Calculated properties

Within r²SCAN + harmonic transition-state theory, interstitial O diffusion in Mo (Im-3m, cubic) (O2 pressure of 1 bar, dilute limit assumed, compound phases excluded) (remark: this method missed its lab check on diffusivities; in at least one functional the barrier is too small to resolve; rough, as the barrier is comparable to kT; beyond the dilute limit, so only a formal value) is found to have a log10 of the permeability in atoms/(m s) (100 °C) of 19.8 and a log10 of the permeability in atoms/(m s) (400 °C) of 18.9.
C migration by the interstitial mechanism in TiSi (Pnma) (in the fastest direction, along [010], under 1 bar each of CH4 and H2, as if the solution stayed dilute and no compound formed) was studied in RPBE + harmonic transition-state theory on rescaled r²SCAN geometries and vibrations (remark: not checked against measurements; reaching this path from the most stable site may cost more), where its log10 of the permeability in atoms/(m s) (100 °C) equals -27.5, its log10 of the permeability in atoms/(m s) (400 °C) equals -3.1 and its log10 of the permeability in atoms/(m s) (800 °C) equals 8.6.